GaP (gallium monophosphide), carbon atom occupying a gallium lattice site, defects of charge +1 at 1 × 10²⁰ cm⁻³, no scattering by free electrons or holes | PBEsol (partly with r2SCAN force constants) + T-matrix and Boltzmann transport (remark: the same calculation in r2SCAN missed its lab check on dopants that give free carriers; the defect's scattering is probably a little low) | phonon thermal conductivity k_ph at 300 K for a Casimir length of 20 nm 6.27 W/m-K | phonon thermal conductivity k_ph at 300 K for a Casimir length of 100 nm 13.9 W/m-K | phonon thermal conductivity k_ph at 300 K for a Casimir length of 1000 nm 30.5 W/m-K
ZnInGaO4 (IGZO) (R3m), zirconium atom occupying a gallium lattice site, modeled as ordered, net charge +1 per defect, ignoring phonon scattering by free carriers, mean over all directions | r2SCAN + T-matrix and Boltzmann transport (remark: this method missed its lab check on dopants that give free carriers; the defect's scattering is probably a little low; the real, disordered material conducts heat much less well) | κ_L at 300 K with 1 × 10¹⁷ defects/cm³ 24.8 W/m-K | 300 K lattice thermal conductivity at a defect density of 1E18 cm-3 24.7 W/m-K | lattice thermal conductivity at 300 K for a defect concentration of 1 × 10¹⁹ cm⁻³ 24.6 W/m-K | lattice thermal conductivity at 300 K for a defect concentration of 1 × 10²⁰ cm⁻³ 23.5 W/m-K | phonon heat conductivity for 1 × 10²¹ defects per cubic centimeter at 300 K 18.0 W/m-K
AlN (aluminium nitride), yttrium atom occupying an aluminum lattice site, neutral defects, 1 × 10²⁰ cm⁻³, directionally averaged | HSE06 (partly with r2SCAN force constants) + T-matrix and Boltzmann transport (remark: the same calculation in r2SCAN missed its lab check) | lattice thermal conductivity κ_L at 300 K in the mass-only approximation for defect scattering 164 W/m-K | lattice thermal conductivity at 300 K with defect scattering from force-constant changes only 179 W/m-K
wurtzite GaN (P63mc), Sb on Ga's site, neutral, 1e20 defects/cm³ | r2SCAN + T-matrix and Boltzmann transport (remark: this method missed its lab check) | 300 K lattice thermal conductivity k_⊥c 89.4 W/m-K | κ_L ∥ c at 300 K 83.1 W/m-K
β-Si3N4 (P63/m), interstitial O, charge -2, no free-carrier scattering, 1e20 defects/cm³ | PBEsol (partly with r2SCAN force constants) + T-matrix and Boltzmann transport (remark: the same calculation in r2SCAN missed its lab check on dopants that give free carriers; the defect's scattering is probably a little low; this method makes the pure crystal's conductivity far too high) | 300 K lattice thermal conductivity k_⊥c 69.1 W/m-K | κ_L ∥ c at 300 K 135 W/m-K
4H-SiC (P63mc), Be on Si's site, 4H polytype, hexagonal (h) Si site, charge -2, no free-carrier scattering, averaged over directions | PBEsol (partly with r2SCAN force constants) + T-matrix and Boltzmann transport (remark: the same calculation in r2SCAN missed its lab check on dopants that give free carriers; the defect's scattering is probably a little low; the change in the bonds probably reaches beyond the atoms calculated) | κ_L at 300 K with 1 × 10¹⁷ defects/cm³ 425 W/m-K | 300 K lattice thermal conductivity at a defect density of 1E18 cm-3 424 W/m-K | lattice thermal conductivity at 300 K for a defect concentration of 1 × 10¹⁹ cm⁻³ 411 W/m-K | lattice thermal conductivity at 300 K for a defect concentration of 1 × 10²⁰ cm⁻³ 332 W/m-K | phonon heat conductivity for 1 × 10²¹ defects per cubic centimeter at 300 K 173 W/m-K
InAs (indium monoarsenide), yttrium atom occupying an indium lattice site, neutral charge state | PBEsol (partly with r2SCAN force constants) + T-matrix and Boltzmann transport (remark: the same calculation in r2SCAN missed its lab check; the host's gap nearly or wholly closes in this functional) | κ_L at 300 K with 1 × 10¹⁷ defects/cm³ 20.8 W/m-K | 300 K lattice thermal conductivity at a defect density of 1E18 cm-3 20.4 W/m-K | lattice thermal conductivity at 300 K for a defect concentration of 1 × 10¹⁹ cm⁻³ 17.9 W/m-K | lattice thermal conductivity at 300 K for a defect concentration of 1 × 10²⁰ cm⁻³ 11.3 W/m-K | phonon heat conductivity for 1 × 10²¹ defects per cubic centimeter at 300 K 5.56 W/m-K
C (Fd-3m), H on C's site, neutral, 1 unpaired electron, H relaxed off the site | HSE06 (partly with r2SCAN force constants) + T-matrix and Boltzmann transport (remark: the same calculation in r2SCAN missed its lab check; leaves out scattering by the defect's spin or reorientation; from a small supercell, whose images affect the defect strongly) | κ_L at 300 K with 1 × 10¹⁷ defects/cm³ 2600 W/m-K | 300 K lattice thermal conductivity at a defect density of 1E18 cm-3 2480 W/m-K | lattice thermal conductivity at 300 K for a defect concentration of 1 × 10¹⁹ cm⁻³ 1800 W/m-K | lattice thermal conductivity at 300 K for a defect concentration of 1 × 10²⁰ cm⁻³ 766 W/m-K
α-Ga2O3 (R-3c), Mo on Ga's site, charge +3, no free-carrier scattering, averaged over directions | PBEsol (partly with r2SCAN force constants) + T-matrix and Boltzmann transport (remark: the same calculation in r2SCAN missed its lab check on dopants that give free carriers; the defect's scattering is probably a little low; the change in the bonds probably reaches beyond the atoms calculated) | κ_L at 300 K with 1 × 10¹⁷ defects/cm³ 15.2 W/m-K | 300 K lattice thermal conductivity at a defect density of 1E18 cm-3 15.2 W/m-K | lattice thermal conductivity at 300 K for a defect concentration of 1 × 10¹⁹ cm⁻³ 14.8 W/m-K | lattice thermal conductivity at 300 K for a defect concentration of 1 × 10²⁰ cm⁻³ 12.4 W/m-K | phonon heat conductivity for 1 × 10²¹ defects per cubic centimeter at 300 K 6.99 W/m-K
ZnO (zinc monoxide), magnesium atom occupying a zinc lattice site, neutral defects, 1 × 10²⁰ cm⁻³, directionally averaged | r2SCAN + T-matrix and Boltzmann transport (remark: this method missed its lab check) | phonon thermal conductivity k_ph at 300 K for a Casimir length of 20 nm 10.2 W/m-K | phonon thermal conductivity k_ph at 300 K for a Casimir length of 100 nm 19.8 W/m-K | phonon thermal conductivity k_ph at 300 K for a Casimir length of 1000 nm 32.5 W/m-K
zinc-blende BP (F-43m), O on P's site, charge -1, O relaxed off the site, no free-carrier scattering, 1e20 defects/cm³ | PBEsol (partly with r2SCAN force constants) + T-matrix and Boltzmann transport (remark: the same calculation in r2SCAN missed its lab check on dopants that give free carriers; from a small supercell, whose images affect the defect strongly) | phonon thermal conductivity k_ph at 300 K for a Casimir length of 20 nm 24.5 W/m-K | phonon thermal conductivity k_ph at 300 K for a Casimir length of 100 nm 48.8 W/m-K | phonon thermal conductivity k_ph at 300 K for a Casimir length of 1000 nm 78.3 W/m-K
GaAs (gallium monoarsenide), nitrogen atom occupying an arsenic lattice site, neutral charge state | r2SCAN + T-matrix and Boltzmann transport (remark: this method missed its lab check) | κ_L at 300 K with 1 × 10¹⁷ defects/cm³ 42.5 W/m-K | 300 K lattice thermal conductivity at a defect density of 1E18 cm-3 42.3 W/m-K | lattice thermal conductivity at 300 K for a defect concentration of 1 × 10¹⁹ cm⁻³ 40.5 W/m-K | lattice thermal conductivity at 300 K for a defect concentration of 1 × 10²⁰ cm⁻³ 31.4 W/m-K | phonon heat conductivity for 1 × 10²¹ defects per cubic centimeter at 300 K 16.5 W/m-K
MgO (magnesium monoxide), carbon atom occupying a magnesium lattice site, off-centre C configuration, q = +2, n_def = 1 × 10^20 cm^-3, phonon–electron scattering omitted | r2SCAN + T-matrix and Boltzmann transport (remark: this method missed its lab check on dopants that give free carriers; the defect's scattering is probably a little low) | phonon thermal conductivity k_ph at 300 K for a Casimir length of 20 nm 14.3 W/m-K | phonon thermal conductivity k_ph at 300 K for a Casimir length of 100 nm 21.1 W/m-K | phonon thermal conductivity k_ph at 300 K for a Casimir length of 1000 nm 28.3 W/m-K
bixbyite In2O3 (Ia-3), As on In's site, S6-symmetric In site, charge +2, no free-carrier scattering, 1e20 defects/cm³ | PBEsol (partly with r2SCAN force constants) + T-matrix and Boltzmann transport (remark: the same calculation in r2SCAN missed its lab check on dopants that give free carriers) | lattice thermal conductivity κ_L at 300 K in the mass-only approximation for defect scattering 12.6 W/m-K
Si (elemental silicon) | HSE06 (partly with r2SCAN force constants) + Boltzmann transport (3- and 4-phonon scattering) (remark: only informally compared with measurements) | lattice thermal conductivity at 300 K without isotope scattering 185 W/m-K
zinc-blende AlAs (F-43m), O on As's site, charge -1, O relaxed off the site, no free-carrier scattering | HSE06 (partly with r2SCAN force constants) + T-matrix and Boltzmann transport (remark: the same calculation in r2SCAN missed its lab check on dopants that give free carriers; the defect's scattering is probably a little low) | κ_L at 300 K with 1 × 10¹⁷ defects/cm³ 99.7 W/m-K | 300 K lattice thermal conductivity at a defect density of 1E18 cm-3 95.9 W/m-K | lattice thermal conductivity at 300 K for a defect concentration of 1 × 10¹⁹ cm⁻³ 72.5 W/m-K | lattice thermal conductivity at 300 K for a defect concentration of 1 × 10²⁰ cm⁻³ 29.8 W/m-K | phonon heat conductivity for 1 × 10²¹ defects per cubic centimeter at 300 K 9.46 W/m-K
zinc-blende GeSi (F-43m), gallium atom occupying a silicon lattice site, ordered cell, defect charge -1, defect density 1e20 cm⁻³, scattering by free carriers not included | r2SCAN + T-matrix and Boltzmann transport (remark: this method missed its lab check on dopants that give free carriers; the real, disordered material conducts heat much less well) | lattice thermal conductivity κ_L at 300 K in the mass-only approximation for defect scattering 92.3 W/m-K | lattice thermal conductivity at 300 K with defect scattering from force-constant changes only 107 W/m-K
wurtzite beryllium monoxide (P6_3mc), lithium atom occupying a beryllium lattice site, defects of charge -1 at 1 × 10²⁰ cm⁻³, no scattering by free electrons or holes | PBEsol (partly with r2SCAN force constants) + T-matrix and Boltzmann transport (remark: the same calculation in r2SCAN missed its lab check on dopants that give free carriers; the defect's scattering is probably a little low) | 300 K lattice thermal conductivity k_⊥c 242 W/m-K | κ_L ∥ c at 300 K 250 W/m-K
alpha-aluminum(III) oxide, potassium atom occupying an aluminum lattice site, charge state -2, off-center K, phonon-carrier scattering neglected, directionally averaged | r2SCAN + T-matrix and Boltzmann transport (remark: this method missed its lab check on dopants that give free carriers; the defect's scattering is probably a little low) | κ_L at 300 K with 1 × 10¹⁷ defects/cm³ 39.5 W/m-K | 300 K lattice thermal conductivity at a defect density of 1E18 cm-3 39.3 W/m-K | lattice thermal conductivity at 300 K for a defect concentration of 1 × 10¹⁹ cm⁻³ 37.8 W/m-K | lattice thermal conductivity at 300 K for a defect concentration of 1 × 10²⁰ cm⁻³ 29.5 W/m-K | phonon heat conductivity for 1 × 10²¹ defects per cubic centimeter at 300 K 15.4 W/m-K
AlSb (F-43m), Mg on Al's site, charge -1, no free-carrier scattering, 1e20 defects/cm³ | r2SCAN + T-matrix and Boltzmann transport (remark: this method missed its lab check on dopants that give free carriers; the defect's scattering is probably a little low) | lattice thermal conductivity at 300 K with defect scattering from force-constant changes only 35.3 W/m-K
monoclinic ZrO2 (P21/c), N on O's site, threefold O site, charge -1, no free-carrier scattering, 1e20 defects/cm³, averaged over directions | PBEsol (partly with r2SCAN force constants) + T-matrix and Boltzmann transport (remark: the same calculation in r2SCAN missed its lab check on dopants that give free carriers; the defect's scattering is probably a little low; the host's anharmonic force constants fit less well than usual) | lattice thermal conductivity at 300 K with defect scattering from force-constant changes only 10.5 W/m-K
c-boron nitride, vacant B lattice site, defects of charge -3 at 1 × 10²⁰ cm⁻³, no scattering by free electrons or holes | PBEsol (partly with r2SCAN force constants) + T-matrix and Boltzmann transport (remark: the same calculation in r2SCAN missed its lab check on dopants that give free carriers; the defect's scattering is probably a little low; a lower structure may have been missed; this charge state may not be the stable one) | phonon thermal conductivity k_ph at 300 K for a Casimir length of 20 nm 55.6 W/m-K | phonon thermal conductivity k_ph at 300 K for a Casimir length of 100 nm 136 W/m-K | phonon thermal conductivity k_ph at 300 K for a Casimir length of 1000 nm 277 W/m-K
rutile SnO2 (P42/mnm), Mg on Sn's site, charge -2, no free-carrier scattering, 1e20 defects/cm³, averaged over directions | r2SCAN + T-matrix and Boltzmann transport (remark: this method missed its lab check on dopants that give free carriers) | lattice thermal conductivity κ_L at 300 K in the mass-only approximation for defect scattering 40.5 W/m-K
zinc-blende AlP (F-43m) | HSE06 (partly with r2SCAN force constants) + Boltzmann transport (3- and 4-phonon and isotope scattering) (remark: only informally compared with measurements) | phonon thermal conductivity k_ph at 300 K for a Casimir length of 20 nm 14.3 W/m-K | phonon thermal conductivity k_ph at 300 K for a Casimir length of 100 nm 36.6 W/m-K | phonon thermal conductivity k_ph at 300 K for a Casimir length of 1000 nm 74.8 W/m-K
InP (indium monophosphide), bismuth atom occupying a phosphorus lattice site, neutral, defect concentration 1 × 10²⁰ cm⁻³ | HSE06 (partly with r2SCAN force constants) + T-matrix and Boltzmann transport (remark: the same calculation in r2SCAN missed its lab check) | phonon thermal conductivity k_ph at 300 K for a Casimir length of 20 nm 3.86 W/m-K | phonon thermal conductivity k_ph at 300 K for a Casimir length of 100 nm 8.26 W/m-K | phonon thermal conductivity k_ph at 300 K for a Casimir length of 1000 nm 14.9 W/m-K